DFT results

1. Cs3Ag2Cl3Br2 in I4/mmm, (100) surface, 5.1 Å film: LDA CBM depth below vacuum 2.70 eV
2. perovskite BiRhO3(001) surface, 10.6 Å thick: PBEsol (remark: doubtful: the cells may differ in a second way, such as a distortion that only some of them made, so their differences needn't come from the stated change) CBM depth below vacuum 4.42 eV
3. Ca3Al2O6 in I4/mmm, (101) surface, 10.8 Å film: r²SCAN CBM depth below vacuum 1.73 eV
4. ordered Hf0.75Ti0.25S0.5Se1.5 in C2, two-dimensional crystal, 2L: LDA CBM depth below vacuum 5.60 eV
5. ordered LaP0.2Sb0.8(100) surface in I4/mmm, 9.0 Å thick: r2SCAN+D4 CBM depth below vacuum 3.43 eV
6. InGaSe3(010) surface in Cc, 6.0 Å thick: SOGGA CBM depth below vacuum 4.30 eV
7. MnTiF6(001) surface in Fm-3m, 7.9 Å thick: r2SCAN+rVV10 CBM depth below vacuum 5.13 eV
8. InSbSe3, neutral Sb-on-In antisite in a sheet, 35-atom cell: TM (remark: doubtful) CBM depth below vacuum 4.41 eV
9. KRhSe2(11-20) surface in R3m, 5.7 Å thick: WC CBM depth below vacuum 3.21 eV
10. VNbO4 in I41/a, (001) surface, 12.6 Å film: r2SCAN+D3(BJ)-ATM CBM depth below vacuum 4.68 eV
11. ordered W0.4Mo0.6SSe in Cm, two-dimensional crystal, 2L: optB88-vdW (remark: doubtful) CBM depth below vacuum 4.40 eV
12. CsClF2(010) surface in C2/m, 12.1 Å thick: PBEsol+D3 CBM depth below vacuum 2.75 eV
13. AgPbSeF(101) surface in P4/nmm, 11.2 Å thick: HISS CBM depth below vacuum 3.71 eV
14. ScBr3 in R-3, two-dimensional crystal, 4L: rVV10 CBM depth below vacuum 4.42 eV
15. TeO2(010) surface in Fdd2, 10.6 Å thick: TM (remark: doubtful: the result may have an error that comes from the set-up or the analysis) CBM depth below vacuum 3.12 eV
16. LiInI4O12, two-dimensional crystal: r2SCAN-L CBM depth below vacuum 3.59 eV
17. NiTa2O6 in P42/mnm, (001) surface, 13.5 Å film: HSEsol CBM depth below vacuum 4.46 eV
18. AcOCl(100) surface in P4/nmm, 10.5 Å thick: HSE06 CBM depth below vacuum 1.15 eV
19. ordered Mg0.5Zn0.5S(110) surface in I-42d, 9.8 Å thick: r2SCAN+D4 CBM depth below vacuum 2.97 eV
20. AcFBrI, neutral V(Ac) in a sheet, periodic cell with 36 atoms: PBEsol (remark: doubtful) CBM depth below vacuum 6.09 eV
21. Si7C in I-42m, (100) surface, 7.8 Å film: TASK CBM depth below vacuum 4.70 eV
22. TeAsCl, neutral V(Cl) in a sheet, periodic cell with 36 atoms: WC (remark: doubtful) CBM depth below vacuum 5.28 eV
23. SrAuP(11-20) surface in P6_3/mmc, 8.6 Å thick: LAK CBM depth below vacuum 3.00 eV
24. BeGeN2, thin (110)-oriented layer, ~7 Å thick, indexed on the ordered crystal's axes, outermost Be replaced by Mg: rVV10 CBM depth below vacuum 3.35 eV
25. Mg2TaN3 in C2/c, (110) surface, 9.9 Å film: HLE17 CBM depth below vacuum 3.01 eV
26. CsCaSbBr6(11-20) surface in P312, 11.0 Å thick: HSE06 CBM depth below vacuum 3.54 eV
27. ordered Mg0.5Cd0.5S(100) surface in P-4m2, 10.2 Å thick: PBEsol CBM depth below vacuum 3.95 eV
28. Pb6Se5(010) surface in C2/m, 6.3 Å thick: HISS (remark: doubtful: this k-mesh is coarse for a metal) CBM depth below vacuum 4.93 eV
29. YAgSSe(0001) surface in R-3m, 10.9 Å thick: MS1 CBM depth below vacuum 4.26 eV
30. Sr2ZnPBi(110) surface in Cmc2_1, 8.5 Å thick: r2SCAN+rVV10 CBM depth below vacuum 2.02 eV
31. CsPO2H2(100) surface in Pnma, 12.7 Å thick: rSCAN CBM depth below vacuum 0.51 eV
32. HPbOI in C2/m, two-dimensional crystal, 1 monolayer: BEEF-vdW CBM depth below vacuum 3.19 eV